Calculated properties

- amorphous In-Ga-Zn oxide (In:Ga:Zn = 3:2:1), O atom (bonded to 1 In, 1 Ga and 1 Zn; 3.05 Å from the defect) at an O vacancy holding two H (charge +2; as one H on metal and a hydroxyl; the missing O was bonded to 2 In, 1 Ga and 1 Zn; nearest metals Zn at 1.8 Å, Ga at 1.9 Å, In at 2.8 Å, In at 2.8 Å and In at 3.2 Å): LAK on r²SCAN geometries (remark: such values missed their lab check; a learned potential made the glass) ¹⁷O quadrupolar coupling constant C_Q 5.43 MHz
- amorphous indium zinc oxide with an atomic In:Zn ratio of 1:2, O atom (bonded to 2 In and 2 Zn; 2.41 Å from the defect) at interstitial H (charge -1; as H on metal; nearest metals Zn at 1.8 Å, In at 1.9 Å, In at 2.3 Å, Zn at 2.8 Å and Zn at 3.2 Å): HSE06 on r²SCAN geometries (remark: such values missed their lab check; a learned potential made the glass; usually not the lowest form at this charge; includes a lasting rearrangement of the glass) ¹⁷O quadrupolar coupling constant C_Q 2.90 MHz
- non-crystalline InGaZnO4, O atom (bonded to 1 Ga and 2 Zn; to 1 In, 1 Ga and 2 Zn without the defect; 2.77 Å from the defect) at interstitial H (charge +1; as a hydroxyl; nearest metals Ga at 2.5 Å, Ga at 2.5 Å, In at 2.8 Å, In at 2.8 Å and Ga at 3.2 Å): LAK on r²SCAN geometries (remark: such values missed their lab check; a learned potential made the glass; includes a lasting rearrangement of the glass) ¹⁷O quadrupolar coupling constant C_Q -3.49 MHz
- amorphous In-Zn oxide (In:Zn = 1:3), O atom (bonded to 4 Zn at 1.89 to 2.08 Å), defect-free, quenched sample 5: r²SCAN (remark: such values missed their lab check; a learned potential made the glass) ¹⁷O quadrupolar coupling constant C_Q 2.46 MHz, electric field gradient asymmetry parameter 0.08